Calculated properties

At the DFT-PBEsol level, a (101̄0) slab of rhombohedral LaNiAl₄Ge₂ [R3̄m] (film thickness 4.7 Å) shows an electron work function of 4.38 eV. According to DFT-r2SCAN, a (112̄0) slab of rhombohedral RbScTe₂ [R3̄m] (film thickness 8.5 Å) has a surface energy of 0.35 J/m2. According to r2SCAN+rVV10, a neutral V_Cl center (site 1 of 2) in monoclinic Mn₂Cl₂BrI [Cm] (24-site supercell) (remark: doubtful: the cell, or its vacuum, may be too small for this result) has a calculated largest energy gap near the Fermi level of 1.494 eV and a calculated HOMO-LUMO gap of 0.535 eV. According to DFT-HSE06, a W_Nb center (site 2 of 2) in monoclinic Hf₂Nb₃C₅ [C2/m] (1 in every 9 substituted) has a substitution energy E_sub of 1.74 eV. According to DFT-HSE06, a (100) slab of orthorhombic CaPtH₄ [Immm] (film thickness 5.8 Å) has a calculated band-gap energy of 2.36 eV. According to DFT (LDA), a Cl_Se center in tetragonal Sc₅CSe₄ [I4/m] (1 in every 12 substituted) has a density of states within about 0.4 eV of the Fermi energy of 0.503 states/eV per atom. According to r2SCAN+rVV10, a Pd_Zn center in kesterite Cu₂ZnGeS₄ (1 in every 5 substituted) has a net magnetic moment of the simulation cell (spin only) of 1.936 μ_B and a maximum site-projected spin moment of 0.606 μ_B. According to DFT-r2SCAN, Sn substituting for Si in BeAg2SiTe4 [I-4] (1 in 4) has a substitution energy E_sub of -0.24 eV. According to DFT-PBEsol, rhombohedral Pd₃Au₃Ag₃In₄Sn₂ [R3] has a density of states within about 0.4 eV of the Fermi energy of 0.322 states/eV per atom. At the r2SCAN+D3(BJ) level, a neutral V_Cd center (site 2 of 2) in rhombohedral Cd₂HgSe₃ [R3] (24-atom simulation cell, with respect to the elemental phases) shows a formation enthalpy of 3.59 eV. At the DFT-PBEsol level, the (110) surface of MgZnGa [C2/m] (11.1 Å film) (remark: doubtful) shows a density of states within about 0.2 eV of the Fermi energy of 0.378 states/eV per atom. According to DFT-r2SCAN, a Nb_Pt center in cubic Pt [Fm3̄m] (6.25% Nb doping) has a unit cell dimension a of 3.947 Å, an average distance from the dopant site to its 12 nearest neighbors of 2.765 Å and a ΔV_atom/V_atom of 0.529 %. At the AM05 level, a (101) slab of tetragonal CaZr₄Zn₅ [P4/mmm] (film thickness 13.2 Å) shows a calculated band-gap energy of 0.00 eV. According to r2SCAN+rVV10, D024 TiPd₃ [P6₃/mmc] has a density of states within about 0.4 eV of the Fermi energy of 0.437 states/eV per atom. According to DFT-HSE06, monoclinic HfTi₃Pd₄In₂Sb₂ [C2] has a volume per atom of 19.8 Å³ per atom. At the DFT-r2SCAN level, a (101) slab of tetragonal Ca₃Ag₂Zn [P4/mmm] (film thickness 6.9 Å) shows an electron work function of 3.09 eV.